Computed values

1. OH-terminated m-ZrO2(-111) (4.5 bridging OH nm⁻²), Zr atom (in C5H6OZr; bonded to O and 5 C, and to 3 O of the surface) of the adsorbed product of the step (O)2Zr(C5H5)(NMe2)* + H2O → (O)2Zr(C5H5)(OH)* + HNMe2 (earlier: ZrCp(NMe2)3 binds at O-H and loses NMe2 as HNMe2, then the grafted group loses NMe2 as HNMe2 to another O-H), coverage 0.75 × 10¹⁴ cm⁻²: PBEsol ΔSCF on r2SCAN+rVV10 geometries (remark: not checked against measurements; the product may have lower forms; less sure for a transition metal in a compound) core-level Zr 3d5/2 binding-energy shift (relative to Zr bonded to 3 N and 5 C in gaseous ZrCp(NMe2)3) 0.39 eV
2. amorphous SiO2 with 4.1 OH per nm², Zr atom (bonded to 4 Cl, and to 2 O of the surface) of intact adsorbed ZrCl4, coverage 0.69 per nm²: r2SCAN ΔSCF on r2SCAN+rVV10 geometries (remark: not checked against measurements; one small patch, and a learned potential made the glass; the surface is metastable, as it has a lower form; less sure for a transition metal in a compound) ΔEB(Zr 3d5/2) relative to Zr bound to 4 Cl in ZrCl4(g) -1.17 eV, initial-state part of BE(Zr 3d5/2) − BE(3d5/2 of Zr bonded to 4 Cl in ZrCl4 gas) -0.42 eV, core-hole screening part of the Zr 3d5/2 CLS relative to Zr coordinated to 4 Cl in an isolated ZrCl4 molecule -0.75 eV